First-principles data

gaseous FeCp(CO), name: carbonyl(cyclopentadienyl)iron; ωB97M-V//ωB97X-D3(BJ) (remark: spin-contaminated); Fe 3d component of the MO hosting the attached electron after geometry relaxation of the anion 78 %; Fe 4s component of the MO hosting the attached electron after geometry relaxation of the anion 11 %; C 2p component of the MO hosting the attached electron after geometry relaxation of the anion 7 %; RMS radius of the excess-electron orbital in the relaxed anion 1.3 Å
gaseous Fe(CO)3(N2), name: tricarbonyl(dinitrogen)iron; ωB97M-V//ωB97X-D3(BJ); Fe 3d component of the MO hosting the attached electron after geometry relaxation of the anion 51 %; N 2p component of the MO hosting the attached electron after geometry relaxation of the anion 17 %; C 2p component of the MO hosting the attached electron after geometry relaxation of the anion 16 %; O 2p component of the MO hosting the attached electron after geometry relaxation of the anion 8 %; excess-electron orbital weight outside the occupied free-atom shells (relaxed anion) 5 %; RMS radius of the excess-electron orbital in the relaxed anion 1.8 Å
gaseous FeCl(CO)3, name: tricarbonylchloroiron; ωB97M-V//ωB97X-D3(BJ); Fe 3d component of the MO hosting the attached electron after geometry relaxation of the anion 68 %; C 2s component of the MO hosting the attached electron after geometry relaxation of the anion 10 %; C 2p component of the MO hosting the attached electron after geometry relaxation of the anion 8 %; Cl 3p component of the MO hosting the attached electron after geometry relaxation of the anion 7 %; RMS radius of the excess-electron orbital in the relaxed anion 1.4 Å
gaseous FeCp2, name: bis(cyclopentadienyl)iron; ωB97M-V//ωB97X-D3(BJ) (remark: the ion is at best metastable); Fe 3d component of the MO hosting the attached electron after geometry relaxation of the anion 85 %; Fe 4s component of the MO hosting the attached electron after geometry relaxation of the anion 11 %; RMS radius of the excess-electron orbital in the relaxed anion 1.1 Å